Calculated properties

Formula  Space group  Functional  Average volume per atom [Å^3/atom]
Cs1 N44 Si22 Ti2 W9  Pm  r2SCAN  13
Al2 Fe3 Mn1 V1 W1  R3m  r2SCAN  12
Ca2Mo3O8  P63mc  HSE06  12
Re2 Rh3 Ta1  P2/c  r2SCAN  15
SrAu2Al2  P4/nmm  r2SCAN  21
Cu1 Ge1 Sb1 Te1  R-3m  r²SCAN+rVV10  26
In4 K1 Ni3  R-3m  r²SCAN+rVV10  21
double perovskite Sr2SmSbO6  -  r2SCAN  15
Bi1 O2 Y2  Amm2  r2SCAN  21
Cr1 Se2  C2/m  r2SCAN  22
As1 Fr1 S3  Immm  r²SCAN+rVV10  32
Cd1 In30 S8 Se40 Tc1  P1  r²SCAN+rVV10  25
CuB2C8N8  C2/m  r²SCAN+rVV10  15
Fe4 Mn1 Si2 Ti1  P4/mmm  r2SCAN  11
Lu1 Pd7  Fm-3m  r2SCAN  16
Ba1 O4 Sn3  P-62c  r²SCANh  19